{"formula": "Al2BN3", "case": "two-dimensional structure, in-plane strain: -1%, biaxial", "xc": "PBE+D3", "lowest ω_opt(Γ) (< 0 if imaginary) [cm-1]": 163.8}
{"formula": "NbTaNa2O6", "sg": "Fm-3m, cubic", "case": "uniaxial [110] strain of -1%", "xc": "MACE-MPA-0 (machine-learned potential)", "average volume per atom [Å³ per atom]": 13}
{"formula": "ZnMgO2", "sg": "P3m1, trigonal", "case": "+1.6% (0001) biaxial strain", "xc": "DFT-PBE", "(0001) out-of-plane strain [%]": -1.739}
{"formula": "rutile tin dioxide", "sg": "P42/mnm, tetragonal", "xc": "DFT-PBE", "lowest ω_opt(Γ) (< 0 if imaginary) [cm-1]": 88.13}